Computed values

When a neutral Al vacancy (site 1 of 2) in Ga2Al2BAs5 (Cm) (30-atom cell, from the pure elements) is calculated with DFT-HSE06 (remark: doubtful: it includes the strain energy of another functional's geometry), the defect formation energy is 4.47 eV.
When a neutral calcium monovacancy (VCa) in Ca1 Sn1 Sr2 Te4 (P2/m) (32-atom cell, from the pure elements) is calculated with DFT-PBEsol, the defect formation energy is 5.30 eV.
When a neutral Pt interstitial in La2Pt3InGa4 (P-4m2) (30-atom cell, from the pure elements) is calculated with BEEF-vdW (remark: doubtful: it includes the strain energy of another functional's geometry), the defect formation energy is 1.02 eV.
We ran PET-OMat-S (machine-learned potential) on a neutral C vacancy (next to 6 Mo) in TaWMo2C4 (P3m1) (32-atom cell, from the pure elements) and found that its defect formation energy is 2.33 eV.
When a neutral oxygen monovacancy (VO) (next to 1 Ta and 1 Ti) in K3 O9 Ta2 Ti1 (P-3m1) (30-atom cell, from the pure elements) is calculated with SevenNet-l3i5 (machine-learned potential), the defect formation energy is -0.11 eV.
We ran PET-MAD-S 1.6 (machine-learned potential) on a neutral palladium-on-gold antisite defect (PdAu) in Au1 In4 Pd1 (P4/mmm) (24-atom cell, from the pure elements) and found that its defect formation energy is -0.53 eV.
We ran vdW-DF3-opt2 on a neutral As vacancy (site 3 of 3) in Ga9NAs8 (P31m) (36-atom cell, from the pure elements) (remark: doubtful: it includes the strain energy of another functional's geometry) and found that its defect formation energy is 2.42 eV.
We ran PET-OMat-S (machine-learned potential) on a neutral Te vacancy (site 2 of 2) in Ge4SeTe3 (Cm) (24-atom cell, from the pure elements) and found that its defect formation energy is 1.86 eV.
We ran BLYP on a neutral silicon monovacancy (VSi) (6-fold site) in Ni2 Si3 (P6_3/mmc) (40-atom cell, Si-rich) (remark: doubtful: it includes the strain energy of another functional's geometry) and found that its defect formation energy is 1.18 eV.
When a neutral scandium monovacancy (VSc) in Ni4 Pd1 Sc1 (F-43m) (24-atom cell, from the pure elements) is calculated with r2SCAN+rVV10, the defect formation energy is 5.38 eV.
When a neutral Pd-on-Cu antisite (next to 8 Cu, 2 Pd and 2 Pt) in PtPdCu6 (P4/mmm) (32-atom cell, from the pure elements) is calculated with DFT-r2SCAN, the defect formation energy is 0.17 eV.
We ran DFT-PBEsol on a neutral hafnium monovacancy (VHf) in Hf1 Li2 O6 Te1 (R3) (70-atom cell, from the pure elements) and found that its defect formation energy is 17.13 eV.
When a neutral selenium-on-tellurium antisite defect (SeTe) (next to 3 Cd and 1 Zn) in ordered Cd0.75Zn0.25Se0.25Te0.75 (Pm) (32-atom cell, from the pure elements) is calculated with DFT-r2SCAN (remark: doubtful: it includes the strain energy of another functional's geometry), the defect formation energy is -0.41 eV.
When a neutral gallium monovacancy (VGa) in Ag4 Ga1 Sn1 (C2/m) (24-atom cell, from the pure elements) is calculated with DFT-r2SCAN, the defect formation energy is 0.71 eV.
When a neutral indium monovacancy (VIn) (11-fold site) in Cu1 In2 (I4_1/acd) (24-atom cell, Cu-rich) is calculated with DFT-r2SCAN, the defect formation energy is 0.97 eV.
When a neutral As vacancy (site 4 of 5) in As5Te7I (P1) (26-atom cell, from the pure elements) is calculated with HSE06+D3(BJ) (remark: doubtful: it includes the strain energy of another functional's geometry), the defect formation energy is 2.45 eV.
When a neutral Te-on-Pb antisite (next to 2 S and 4 Te) in Pb2STe (P-1) (32-atom cell, from the pure elements) is calculated with DFT-r2SCAN, the defect formation energy is 1.69 eV.
We ran DFT-PBEsol on a neutral W vacancy in WSi5C6 (Pmm2) (48-atom cell, from the pure elements) and found that its defect formation energy is 2.16 eV.
We ran DFT-r2SCAN on a neutral Ni-on-Pt antisite in Ca3Pt2Ni7 (R-3m) (36-atom cell, from the pure elements) (remark: doubtful: it includes the strain energy of another functional's geometry) and found that its defect formation energy is 0.68 eV.
We ran r2SCAN+SOC on a neutral tellurium-on-cadmium antisite defect (TeCd) in Cd1 In2 Se1 Te3 (P1) (35-atom cell, from the pure elements) (remark: doubtful: it includes the strain energy of another functional's geometry) and found that its defect formation energy is 2.41 eV.
We ran DFT-r2SCAN on a neutral H interstitial in Ca2PdAu (P4/mmm) (32-atom cell, from the pure elements) and found that its defect formation energy is -0.36 eV.
We ran TM on a neutral Al vacancy (site 1 of 2) in Al3B2As5 (I-4m2) (50-atom cell, from the pure elements) (remark: doubtful: it includes the strain energy of another functional's geometry) and found that its defect formation energy is 2.17 eV.
We ran vdW-DF2 on a neutral barium monovacancy (VBa) in Ba1 Cu1 Ga4 Pt2 (R-3m) (32-atom cell, from the pure elements) (remark: doubtful: it includes the strain energy of another functional's geometry) and found that its defect formation energy is 1.07 eV.
When a neutral Mn interstitial in SrMnTeO6 (P312) (27-atom cell, from the pure elements) is calculated with r2SCAN+rVV10, the defect formation energy is 0.02 eV.
We ran DFT-HSE06 on a neutral gold monovacancy (VAu) in Ag3 Au2 Mg4 (P-3m1) (36-atom cell, from the pure elements) (remark: doubtful: it includes the strain energy of another functional's geometry) and found that its defect formation energy is 1.59 eV.
We ran HSE06+D3(BJ) on a neutral zirconium monovacancy (VZr) in Hf2 Nb1 S10 Zr2 (P-3m1) (45-atom cell, from the pure elements) (remark: doubtful: it includes the strain energy of another functional's geometry) and found that its defect formation energy is 7.37 eV.
When a neutral lithium monovacancy (VLi) (site 1 of 3) in At6 La1 Li3 (C2) (30-atom cell, from the pure elements) is calculated with optPBE-vdW (remark: doubtful: it includes the strain energy of another functional's geometry), the defect formation energy is 2.87 eV.
When a neutral strontium monovacancy (VSr) in Ga2 Sr1 Zn3 (P6/mmm) (36-atom cell, from the pure elements) is calculated with MACE-MPA-0 (machine-learned potential), the defect formation energy is 1.85 eV.
When a neutral O vacancy (site 1 of 5) in Lu2GeSiO7 (Cm) (33-atom cell, from the pure elements) is calculated with PBEsol+D3(BJ) (remark: doubtful: it includes the strain energy of another functional's geometry), the defect formation energy is 3.92 eV.
When a neutral zirconium-on-palladium antisite defect (ZrPd) in Pd1 Pt1 Zr6 (Pm-3) (32-atom cell, from the pure elements) is calculated with BEEF-vdW (remark: doubtful: it includes the strain energy of another functional's geometry), the defect formation energy is 1.85 eV.
We ran vdW-DF2 on a neutral silicon monovacancy (VSi) in Hf2 Si2 Ti1 (P4/mbm) (30-atom cell, from the pure elements) (remark: doubtful: it includes the strain energy of another functional's geometry) and found that its defect formation energy is 2.43 eV.
When a neutral nickel monovacancy (VNi) (next to 1 Co, 7 Cu and 4 Ni) in Co1 Cu5 Ni2 (Pm) (32-atom cell, from the pure elements) is calculated with BEEF-vdW (remark: doubtful: it includes the strain energy of another functional's geometry), the defect formation energy is 1.07 eV.